formula  case  theory  remark  infrared intensity (per cell, field normal to the surface) [km/mol]
(101) surface of α-cristobalite SiO2 with 4.9 Q³ silanols/nm²  band of the skeletal bend at Mo bonded to three N and O (mixed with the skeletal bend at N bonded to two C and Mo; 2 modes per cell) at the reacting site before the step O-Mo(NMe2)3* → O-MoH(NMe2)2* + MeN=CH2 (earlier: Mo(NMe2)4 binds at O-H and loses NMe2 as HNMe2), cell area 1.6 nm²  PBEsol  not checked against measurements; less sure, as it couples to atoms that were held  6.3